Computed values

RPBE on r2SCAN geometries run on amorphous Hf41Si11N48 with one Hf atom replaced by W, mean value over the sites sampled (remark: not checked against measurements; a learned potential made the glass; sites were chosen for an easy hop of the host's atom) finished: E_bind to an adjacent Hf vacancy (> 0 for attraction) = -0.28 eV
PBEsol on r2SCAN geometries run on Ir on Hf's site in amorphous Hf41Si11N48, mean over sites (remark: not checked against measurements; a learned potential made the glass; some hops differ from the host atom's; some hops don't start from their lowest state; sites were chosen for an easy hop of the host's atom) finished: E_bind to an adjacent Hf vacancy (> 0 for attraction) = -1.31 eV, vacancy-hop activation energy relative to Hf self-diffusion (migration barrier difference minus binding energy) = 0.53 eV